Calculations on C atoms randomly occupying interstitial sites in cobalt disilicide (CoSi2) [Fm-3m] (c = 5.8/100 per lattice site, initialized at the position found in a DFT site search) with DFT-PBEsol (remark: the interstitials may not be on their most stable site) yield a ΔE per interstitial when the relaxation is started instead from the site chosen by a machine-learned potential of 0.21 eV and a per-interstitial energy change on starting instead near Co sites, with the Co atoms moved between the sites of 0.13 eV.
With LDA on PBEsol geometries, we obtain for N atoms randomly occupying interstitial sites in Ir-Al compound IrAl [Pm-3m] (c = 6.1/100 per lattice site, initialized at the position found in a DFT site search) (remark: the interstitials may not be on their most stable site; many interstitials left their starting site; a cell changed shape, which a film might not allow; not fully relaxed) a ΔE per interstitial when the relaxation is started instead from the site chosen by a machine-learned potential of 0.09 eV.